Computed values

Formula; Symmetry; System; Functional; Remark; Result
the reaction SiH4* + I* → SiH3* + HI* on Si-terminated TiSi(210) (axes b < c < a); -; -; rev-vdW-DF2; not checked against measurements; reaction energy for separately adsorbed reactants and products 1.09 eV
hexagonal La2O3; No. 164; nitrogen-on-oxygen substitution (N_O), charge 0, spin 1/2, on the O site with 6 La at a mean 2.73 Å, about D3d symmetry, nucleus: O with 4 La at 2.37 to 2.43 Å, 3.14 Å from the atom with the most spin, mean of 6 alike; HSE; -; "principal component of A(¹⁷O) with the smallest absolute value 0.40 MHz; ¹⁷O A-tensor eigenvalue of intermediate magnitude 0.51 MHz; largest-magnitude principal value of the ¹⁷O hyperfine tensor -3.17 MHz; core spin-polarisation contribution to A_iso(¹⁷O) 0.71 MHz"
Ir6 cluster on a (101)-oriented α-cristobalite SiO2 substrate with NH2 at an areal density of 4.9 nm⁻²; -; lowest-energy flat-lying configuration; r2SCAN+rVV10; "the program warned about an electronic state; the surface is metastable, as it has a lower form"; "shortest Ir-Ir internuclear distance in the cluster 2.28 Å; d_min to surface N 2.11 Å; Σq_Bader over the cluster atoms -0.35 e; total Hirshfeld spin moment of the cluster 0.1 μB; cluster–substrate binding energy excluding the relaxation of the detached cluster (positive = bound) 4.25 eV"
gas-phase dissociative electron attachment e⁻ + GaCl2(dmp) → GaCl2 + dmp⁻; -; dmp: 3-dimethylaminopropyl; PBE0-D3(BJ)//ωB97X-D3(BJ); not checked against measurements; thermochemical reaction threshold ΔE(0 K) 4.14 eV
gas-phase ligand exchange between SiF4 and AlH(CH3)2 to form SiHF3 and Al(CH3)2F; -; -; ωB97M-V//ωB97X-D3(BJ); not checked against measurements; singlet TS enthalpy at 298 K with respect to the isolated reactants (step 1 of 2) -18.5 kJ/mol
hydroxyl-covered monoclinic HfO2(-111) with OH densities of 2.3 nm⁻² (terminal) and 2.3 nm⁻² (bridging); -; Ru atom (bonded to 7 C) of intact adsorbed tricarbonyl(2,3-dimethylbutadiene)ruthenium, surface coverage 0.76 nm⁻²; r2SCAN+rVV10; -; "shortest Ru-C bond distance 1.89 Å; maximum bond distance r_max(Ru–C) 2.23 Å; vertical offset Δz from the highest non-H atom of the pre-adsorption surface 2.8 Å"
gas-phase dissociative ionization e⁻ + ZrF3(NMe2) → ZrF2(NMe2)⁺ + F + 2 e⁻; -; -; B2GP-PLYP-D3(BJ)//ωB97X-D3(BJ); not checked against measurements; thermochemical reaction threshold ΔE(0 K) 13.30 eV
bare amorphous InGaZnO4; -; "O atom (bonded to C; one of 5 alike) of intact adsorbed dicobalt hexacarbonyl tert-butylacetylene, coverage 0.86 per nm²"; HSE06 ΔSCF on r2SCAN+rVV10 geometries; "not checked against measurements; one small patch, and a learned potential made the glass; less sure, as electrons probably drifted into a level that the hole pulls down"; core-level O 1s binding-energy shift (relative to O bonded to C in gaseous CCTBA) -0.02 eV